DFT results

HSE12+SOC gives a film, in (110) orientation, of Hf-Ti-Nb-Sn compound HfTiNbSn (thickness ≈ 12 Å, Al substituted for the outermost Sn) a work function of 4.44 eV.